First-principles data

Fe$_2$BiO$_5$ (space group Pbam) was studied in r2SCAN+U, where its net spin moment equals 0.00 μB per atom.

Within DFT (r2SCAN), W7Si3 (space group P4/nmm) is found to have a net spin moment of 0.00 μB per atom.

Fe$_2$CoGeTe$_2$ (space group R3m) was studied in DFT (r2SCAN), where its D$_{calc}$ equals 6.73 g/cm^3, its energy relative to competing phases equals 48 meV per atom, its cohesive energy equals 3.85 eV/atom and its electronic density of states at the Fermi level N(E$_F$) equals 0.32 per eV per atom.

TaAuO$_4$ (space group P4$_2$/mcm) was studied in DFT (r2SCAN), where its D$_{calc}$ equals 8.91 g/cm^3, its energy relative to competing phases equals 257 meV per atom and its cohesive energy equals 5.40 eV/atom.

Within DFT (r2SCAN), Sn$_3$Fe$_6$Nb$_2$Hf (space group Immm) is found to have a D$_{calc}$ of 9.65 g/cm^3, an energy relative to competing phases of 78 meV per atom, a cohesive energy of 4.80 eV/atom and an electronic density of states at the Fermi level N(E$_F$) of 0.51 per eV per atom.

Ag$_3$B$_2$ (space group P$\bar{1}$) was studied in DFT (r2SCAN), where its formation energy from the elements equals 0.10 eV/atom.

CoY$_4$Si$_2$ (space group C2/m) was studied in DFT (r2SCAN), where its D$_{calc}$ equals 4.78 g/cm^3, its energy relative to competing phases equals 65 meV per atom, its cohesive energy equals 4.93 eV/atom and its electronic density of states at the Fermi level N(E$_F$) equals 0.56 per eV per atom.

RuGa$_2$O$_6$ (space group P2$_1$/c) was studied in DFT (r2SCAN), where its calculated band-gap energy equals 0.15 eV.

Within DFT (r2SCAN), Ni$_2$Mn$_2$SbTe (space group F$\bar{4}$3m) is found to have a formation energy from the elements of -0.36 eV/atom.

Within r2SCANh, Mn$_5$Mg$_6$Li$_{27}$N$_{22}$ (space group P1) is found to have a calculated band-gap energy of 0.64 eV.

RuNi$_3$MgLi$_3$O$_8$ (space group P2) was studied in r2SCAN+U, where its bulk modulus equals 140 GPa.

Within r2SCAN+U, Rh$_2$MnCuO$_5$ (space group P$\bar{6}$m2) is found to have a D$_{calc}$ of 6.65 g/cm^3.

Within DFT (r2SCAN), Sn$_2$Ga$_2$Pt (space group C2/c) (ISPIN = 1) is found to have a volume per atom of 21.0 A^3/atom.

Within r2SCAN+rVV10 fit to orders, Monte Carlo, VSBr (space group P2$_1$/m) is found to have a magnetic ordering temperature from energy mapping of 300 K.

Within r2SCAN+rVV10, WHgI$_6$ (space group P$\bar{1}$) is found to have a volume per atom of 36.2 A^3/atom.

CdTiRbAs$_2$ (space group Pnma) was studied in DFT (r2SCAN), where its D$_{calc}$ equals 4.96 g/cm^3, its energy relative to competing phases equals 175 meV per atom, its cohesive energy equals 3.02 eV/atom and its electronic density of states at the Fermi level N(E$_F$) equals 0.42 per eV per atom.